Simulation summary

formula; space group; system; functional; remark; highest optical phonon frequency at Γ [1/cm]
In2Ga3P5; Imm2; -; MACE-MPA-0 (machine-learned potential); without LO-TO splitting; 349
Pb6SnO8; Fm-3m; -; SevenNet-0 (machine-learned potential); without LO-TO splitting; 474
B4NP2As; P3m1; -; GFN1-xTB (tight binding); without LO-TO splitting; 903
NdGeSi; Cmcm; -; MACE-MPA-0 (machine-learned potential); without LO-TO splitting; 422
ordered MnSe0.5Te0.5; Pmmn; -; SevenNet-l3i5 (machine-learned potential); "not the ground state; without LO-TO splitting"; 181
NbS2; -; sheet, +2% uniaxial strain in its plane, at right angles to a shortest lattice vector, other dimensions held; GFN1-xTB (tight binding); without LO-TO splitting; 348
Ag8In3Au; R3m; -; PET-MAD-S 1.6 (machine-learned potential); without LO-TO splitting; 242
Nb6WSi; Pm-3; -; HSEsol; without LO-TO splitting; 259
ScInGe; Cmcm; -; PET-OMat-S (machine-learned potential); without LO-TO splitting; 196
Co3Ag7; C2/m; -; MACE-MPA-0 (machine-learned potential); without LO-TO splitting; 180
TiNi3; Pmmn; -; HSE06 hybrid DFT; without LO-TO splitting; 282
BaAg2InSe4; I-42m; -; HSE06 hybrid DFT; without LO-TO splitting; 206
GaAl2P3; P3m1; uniaxial [0001] strain of +0.8%; DFT (PBEsol); without LO-TO splitting; 436
Zr3Rh4Ni; P4/mmm; -; PET-OMat-S (machine-learned potential); without LO-TO splitting; 234
ZrMnPd6; P4/mmm; -; r2SCAN meta-GGA; without LO-TO splitting; 201
TaNbNi; Fmmm; -; DFT (PBEsol); without LO-TO splitting; 334
HfMn2Zn3; P4/mmm; -; PET-OMat-S (machine-learned potential); "not the ground state; without LO-TO splitting"; 213
Na2AgF3; P-3m1; -; DFT (PBEsol); without LO-TO splitting; 364
Li3AgLu4Se8; P-3m1; -; PET-OMat-S (machine-learned potential); without LO-TO splitting; 290
montroydite (HgO); Pnma; +1.5% uniaxial strain along [100], other dimensions held; PBEsol+D3(BJ); "doubtful: it relaxed to a cell whose proportions differ from the given one's by over 8%; without LO-TO splitting"; 460
AlPS2Se2; P1; -; r2SCAN meta-GGA; without LO-TO splitting; 521
Ni5Te8; C2/m; -; PET-OMat-S (machine-learned potential); without LO-TO splitting; 201
ordered WGe0.75Si1.25; Cm; -; PET-MAD-S 1.6 (machine-learned potential); without LO-TO splitting; 405
AgSbS16F6; C2/c; under 1 GPa; PET-OMAD-S+D3(BJ) (machine-learned potential); without LO-TO splitting; 622